First-principles data

DFT (PBE) predicts that the (0001) surface of Fe2Ni (P-3m1) (9.8 Å film) has a net magnetic moment μ of 2.06 Bohr magnetons per atom.